Simulation summary

formula & symmetry & case & functional & result \\
\hline
GaInP2 & P-4m2 & fixed InGaAs2 cell & DFT (PBEsol) & shear modulus (Hill average) 36.41 GPa; Young's modulus (Hill average) 84.86 GPa; elastic constant C11 94.91 GPa; elastic constant C12 6.56 GPa; elastic constant C13 24.37 GPa \\
Ca3P2 & P-3m1 & ε_[11-20] = -2%, uniaxial & DFT (LDA) & volume 24.2 Å³/atom \\
LiBr & Fm-3m & on the lattice of LiCl & DFT (PBEsol) & mean distance to the nearest neighbour 2.530 Å; mean distance from the Br site to its 6 nearest neighbours 2.530 Å \\
Hg2PdZn & Pmm2 & - & optB88-vdW & density of states within about 0.2 eV of the Fermi level 0.378 states/eV per atom \\
O6Sn2TiZr & P4mm & - & MACE-MPA-0 (machine-learned potential) & lowest optical phonon at the zone centre (negative if imaginary) -25.93 cm⁻¹ \\
Fe3MnNi12 & P4/mmm & (001) plane strained biaxially by +1.6%, remaining dimensions unchanged & SevenNet-0 (machine-learned potential) & energy relative to the unstrained cell 6.842 meV/atom; mean in-plane stress, positive in tension 5.990 GPa \\
PtS4Zr & - & nanosheet, uniaxial strain ε_yy = +1%, y in-plane and ⊥ shortest lattice vector & GFN1-xTB (tight binding) & lowest optical phonon at the zone centre (negative if imaginary) 16.17 cm⁻¹ \\
Cs2CrCl4 & I4/mmm & +2% biaxial strain in the (001) plane, other dimensions held & DFT (PBEsol) & density of states at the Fermi level 0.115 states/eV per atom; spin polarisation near the Fermi level 100 %; largest spin moment on one atom 3.638 μB; energy relative to the unstrained cell 3.375 meV/atom; mean in-plane stress, positive in tension 1.003 GPa \\
Ge5Si3 & P3m1 & +0.5% (0001) biaxial strain & PET-MAD-S 1.6 (machine-learned potential) & volume 21.9 Å³/atom \\
ClNZr & - & nanosheet, uniaxial strain ε_yy = -0.75%, y in-plane and ⊥ shortest lattice vector & DFT (LDA) & ionization energy 6.92 eV \\
Ce2Cl3Br3 & Pm & - & DFT (PBE) & volume 29.1 Å³/atom \\
Ge2PbSe4Sn & Pm & +2.25% (001) biaxial strain & HSE03 & theoretical band gap 1.05 eV \\